{"formula": "ScRhSi", "sg": "Pnma", "xc": "r²SCAN", "mean Bader charge (Sc) [e]": 1.61, "mean Bader charge (Rh) [e]": -1.41, "mean Bader charge (Si) [e]": -0.20}
{"formula": "NbNiPt₂", "sg": "Pmmn", "xc": "r²SCAN", "mean Bader charge (Nb) [e]": 1.62, "mean Bader charge (Ni) [e]": 0.00, "mean Bader charge (Pt) [e]": -0.81}
{"formula": "Zr₁₁Ni₄Zn₉", "sg": "Cmmm", "xc": "r²SCAN", "mean Bader charge (Zr) [e]": 1.27, "mean Bader charge (Ni) [e]": -1.46, "mean Bader charge (Zn) [e]": -0.90}
{"formula": "CdTe", "sg": "P63/m", "xc": "r²SCAN+rVV10", "mean Bader charge (Cd) [e]": 0.63, "mean Bader charge (Te) [e]": -0.63}
{"formula": "Au₄Sn₂Sb", "sg": "P2₁/m", "xc": "r²SCAN", "mean Bader charge (Au) [e]": -0.46, "mean Bader charge (Sn) [e]": 0.74, "mean Bader charge (Sb) [e]": 0.35}
{"formula": "Cu₃FeS₈", "sg": "R3̄", "xc": "r²SCAN", "mean Bader charge (Cu) [e]": 0.67, "mean Bader charge (Fe) [e]": 0.86, "mean Bader charge (S) [e]": -0.36}
{"formula": "BaAlNbO₅", "sg": "C2/c", "xc": "r²SCAN", "mean Bader charge (Ba) [e]": 1.61, "mean Bader charge (Al) [e]": 2.56, "mean Bader charge (Nb) [e]": 2.92, "mean Bader charge (O) [e]": -1.42}
{"formula": "MgIn₄Sn", "sg": "C2/c", "xc": "r²SCAN", "mean Bader charge (Mg) [e]": 1.44, "mean Bader charge (In) [e]": -0.15, "mean Bader charge (Sn) [e]": -0.86}
{"formula": "Ca₅Hg₃", "sg": "I4/mcm", "xc": "r²SCAN", "mean Bader charge (Ca) [e]": 1.28, "mean Bader charge (Hg) [e]": -2.12}
{"formula": "C10H14N2NiO6", "sg": "P21", "xc": "r²SCAN+rVV10", "mean Bader charge (N) [e]": -1.22, "mean Bader charge (H) [e]": 0.26, "mean Bader charge (Ni) [e]": 1.32, "mean Bader charge (C) [e]": 0.50, "mean Bader charge (O) [e]": -1.26}
{"formula": "Sc3MoO7", "sg": "C2221", "xc": "r²SCAN+U", "mean Bader charge (Sc) [e]": 2.13, "mean Bader charge (Mo) [e]": 2.70, "mean Bader charge (O) [e]": -1.30}
{"formula": "La₂ZnSe", "sg": "Cmcm", "xc": "r²SCAN+rVV10", "mean Bader charge (La) [e]": 1.35, "mean Bader charge (Zn) [e]": -1.19, "mean Bader charge (Se) [e]": -1.52}
{"formula": "Ca₅Ag₂Au", "sg": "I4/mcm", "xc": "r²SCAN", "mean Bader charge (Ca) [e]": 1.27, "mean Bader charge (Ag) [e]": -1.74, "mean Bader charge (Au) [e]": -2.72}
{"formula": "δ-TaN", "sg": "Fm-3m", "xc": "r²SCAN", "mean Bader charge (Ta) [e]": 1.95, "mean Bader charge (N) [e]": -1.95}
{"formula": "MgGa₂Al₆", "sg": "C2/m", "xc": "r²SCAN", "mean Bader charge (Mg) [e]": 1.55, "mean Bader charge (Ga) [e]": -0.91, "mean Bader charge (Al) [e]": 0.04}
{"formula": "C₉H₁₁N₃S₂", "sg": "P1̄", "xc": "r²SCAN+rVV10", "mean Bader charge (C) [e]": 0.17, "mean Bader charge (H) [e]": 0.10, "mean Bader charge (N) [e]": -0.98, "mean Bader charge (S) [e]": 0.13}
{"formula": "LaMnGe2", "sg": "P21/m", "xc": "r²SCAN", "mean Bader charge (La) [e]": 1.51, "mean Bader charge (Mn) [e]": 0.39, "mean Bader charge (Ge) [e]": -0.95}
{"formula": "NiAl2Si2", "sg": "Immm", "xc": "r²SCAN", "mean Bader charge (Ni) [e]": -1.86, "mean Bader charge (Al) [e]": 1.83, "mean Bader charge (Si) [e]": -0.90}
{"formula": "ScMgZr₂", "sg": "P4mm", "xc": "r²SCAN", "mean Bader charge (Sc) [e]": 0.95, "mean Bader charge (Mg) [e]": 0.38, "mean Bader charge (Zr) [e]": -0.66}
{"formula": "Y₅Ga₂As", "sg": "I4/mcm", "xc": "r²SCAN", "mean Bader charge (Y) [e]": 1.33, "mean Bader charge (Ga) [e]": -2.19, "mean Bader charge (As) [e]": -2.07}
{"formula": "CuNiTeO₆", "sg": "P4₂nm", "xc": "r²SCAN+U", "mean Bader charge (Cu) [e]": 1.50, "mean Bader charge (Ni) [e]": 1.55, "mean Bader charge (Te) [e]": 3.40, "mean Bader charge (O) [e]": -1.07}
{"formula": "Ti₅In₆", "sg": "Immm", "xc": "r²SCAN", "mean Bader charge (Ti) [e]": 0.86, "mean Bader charge (In) [e]": -0.72}
{"formula": "RaIn2Po4", "sg": "I422", "xc": "r²SCAN+rVV10", "mean Bader charge (Ra) [e]": 1.43, "mean Bader charge (In) [e]": 0.65, "mean Bader charge (Po) [e]": -0.68}
{"formula": "Ca₃IrN₃", "sg": "Cmcm", "xc": "r²SCAN", "mean Bader charge (Ca) [e]": 1.43, "mean Bader charge (Ir) [e]": 0.28, "mean Bader charge (N) [e]": -1.53}